Calculated properties

[EAM (force field)] Ta3W2Ti (space group P4/mmm, tetragonal): polycrystalline shear modulus in the Voigt-Reuss-Hill approximation = 82.95 GPa, modulus of elasticity (Hill average) = 218.6 GPa, elastic constant C11 = 283.0 GPa, elastic constant C12 = 161.1 GPa, elastic constant C13 = 162.5 GPa, elastic constant C33 = 260.3 GPa
[MACE-MPA-0 (machine-learned potential)] Ti3Rh (space group Fm-3m) (remark: not the ground state): polycrystalline shear modulus in the Voigt-Reuss-Hill approximation = 23.28 GPa, modulus of elasticity (Hill average) = 66.47 GPa, elastic constant C11 = 230.4 GPa, elastic constant C12 = 114.7 GPa, elastic constant C44 = 11.28 GPa, Poisson's ratio νH in the Hill approximation = 0.428
[MACE-MPA-0 (machine-learned potential)] Ca4Sn2SeO7 (space group Pm, monoclinic): polycrystalline shear modulus in the Voigt-Reuss-Hill approximation = 36.27 GPa, modulus of elasticity (Hill average) = 95.81 GPa, Poisson's ratio νH in the Hill approximation = 0.321, longitudinal wave speed cL in a polycrystal = 5.459 km s⁻¹, isotropic aggregate VS = 2.804 km s⁻¹, Debye temperature from elastic constants = 378.0 K
[DFT (PBEsol)] Zn4S2SeTe (space group P3m1): polycrystalline shear modulus in the Voigt-Reuss-Hill approximation = 29.18 GPa, modulus of elasticity (Hill average) = 76.16 GPa, elastic constant C11 = 106.5 GPa, elastic constant C12 = 47.47 GPa, elastic constant C13 = 38.13 GPa
[EAM (force field)] AlMoPt6 (space group P4/mmm, tetragonal): polycrystalline shear modulus in the Voigt-Reuss-Hill approximation = 53.89 GPa, modulus of elasticity (Hill average) = 150.2 GPa, elastic constant C11 = 281.1 GPa, elastic constant C12 = 208.8 GPa, elastic constant C13 = 213.4 GPa, elastic constant C33 = 290.1 GPa
[DFT (PBEsol)] PbCd2SSe2 (space group P-3m1): polycrystalline shear modulus in the Voigt-Reuss-Hill approximation = 27.94 GPa, modulus of elasticity (Hill average) = 73.77 GPa, elastic constant C11 = 101.6 GPa, elastic constant C12 = 49.57 GPa, elastic constant C13 = 52.74 GPa, elastic constant C33 = 101.5 GPa
[SevenNet-0 (machine-learned potential)] In5PSb4 (space group I-4): polycrystalline shear modulus in the Voigt-Reuss-Hill approximation = 12.31 GPa, modulus of elasticity (Hill average) = 33.36 GPa, elastic constant C11 = 52.54 GPa, elastic constant C12 = 29.75 GPa, elastic constant C13 = 32.04 GPa, elastic constant C33 = 51.84 GPa
[vdW-DF] LiYAuAl (space group F-43m, cubic): polycrystalline shear modulus in the Voigt-Reuss-Hill approximation = 35.12 GPa, modulus of elasticity (Hill average) = 91.71 GPa, elastic constant C11 = 111.0 GPa, elastic constant C12 = 62.36 GPa, elastic constant C44 = 44.92 GPa, Poisson's ratio νH in the Hill approximation = 0.305
[SevenNet-l3i5 (machine-learned potential)] In2Si (space group I4/mcm, tetragonal) (remark: doubtful: it relaxed to a cell whose proportions differ from the given one's by over 8%): polycrystalline shear modulus in the Voigt-Reuss-Hill approximation = 5.51 GPa, modulus of elasticity (Hill average) = 16.00 GPa, elastic constant C11 = 62.10 GPa, elastic constant C12 = 49.83 GPa, elastic constant C13 = 51.23 GPa, elastic constant C33 = 56.05 GPa
[PET-OMAD-S (machine-learned potential)] Ti7Au (space group P4/mmm, tetragonal) (remark: doubtful: it relaxed to a cell whose proportions differ from the given one's by over 8%): polycrystalline shear modulus in the Voigt-Reuss-Hill approximation = 18.05 GPa, modulus of elasticity (Hill average) = 51.39 GPa, elastic constant C11 = 156.9 GPa, elastic constant C12 = 88.41 GPa, elastic constant C13 = 99.54 GPa, elastic constant C33 = 124.6 GPa
[PET-OMAD-S (machine-learned potential)] Mo2Si3C5 (space group R3m, rhombohedral): polycrystalline shear modulus in the Voigt-Reuss-Hill approximation = 89.43 GPa, modulus of elasticity (Hill average) = 236.2 GPa, elastic constant C11 = 354.3 GPa, elastic constant C12 = 133.7 GPa, elastic constant C13 = 134.4 GPa, elastic constant C33 = 473.1 GPa
[DFT (PBEsol)] In3AlP4 (space group I-42m, tetragonal): polycrystalline shear modulus in the Voigt-Reuss-Hill approximation = 35.28 GPa, modulus of elasticity (Hill average) = 90.90 GPa, elastic constant C11 = 102.5 GPa, elastic constant C12 = 56.08 GPa, elastic constant C13 = 56.04 GPa